First-principles data

At the r²SCAN+rVV10 level, the reaction Si-CH3 + H2 → Si-H + CH4 of one molecule with one Si-CH3 bond in organosilicate glass (SiCOH) with one methyl group to three Si (modelled as Si30C10O55H30) (at one 1.83 Å bond picked as typical, with the attacked Si bonded to 3 O and 1 C, and the leaving C to 3 H and 1 Si at angles of 110°, 111° and 112° to the bond, at the transition state) (remark: the glass is a bond-switching model; other bonds change too) shows a Bader atomic charge Q of the attacked silicon centre of 3.20 e, a QTAIM charge of the leaving C atom of -0.51 e, a net Bader charge on the reacting molecule's attacking H of -0.52 e and a net atomic charge of the transferred H from Bader analysis of 0.12 e.
According to r²SCAN+rVV10 with HSE06 band edges + a hydrogenic model with r²SCAN's band mass, a S dopant on an As site in InAs (indium monoarsenide) (optimal growth conditions for doping, S at -1.41 eV and As at -0.72 eV on a chemical-potential scale where the pure elements are 0) (remark: not checked against measurements) has a charge-state 0 formation energy (EF at the VB maximum) of 0.02 eV.